Simulation summary

compound & symmetry & system & functional & remark & principal ⁷³Ge hyperfine value (smallest in size) [MHz] & principal ⁷³Ge hyperfine value (middle in size) [MHz] & principal ⁷³Ge hyperfine value (largest in size) [MHz] \\
\hline
rutile GeO2 & P42/mnm & Cr on Ge's site, charge +1, spin 1/2, about D2h symmetry, nucleus: Ge with 6 O at 1.86 to 1.92 Å, 3.44 Å from the atom with the most spin, mean of 4 alike & HSE06 & the isotropic part lacks core polarization & -2.04 & -2.05 & -2.42 \\
germanium & - & $\mathrm{In_{Ge}}$-$\mathrm{Vac_{Ge}}$ complex, at the measured lattice, charge 0, spin 1/2, about C2h symmetry, nucleus: Ge with 3 Ge at 2.45 to 2.49 Å and 1 In at 2.90 Å, 3.8 Å from the atom with the most spin, mean of 4 alike & HSE06 & probably depends on the cell's size; sensitive to the k-mesh; rough, as it's sensitive to the k-mesh; the isotropic part lacks core polarization & -9.97 & -10.2 & -15.5 \\